Simulation summary

formula & symmetry & theory & result \\
\hline
WMn$_{2}$Ni$_{9}$ & P4/mmm, tetragonal & r²SCAN & density 10.02 g/cm³; energy above competing phases 30 meV/atom; cohesive energy 4.82 eV/atom; states at Fermi level 0.54 per eV per atom \\
PbCd$_{2}$I$_{6}$ & R$\bar{3}$, rhombohedral & r²SCAN+rVV10 & bulk modulus 17 GPa \\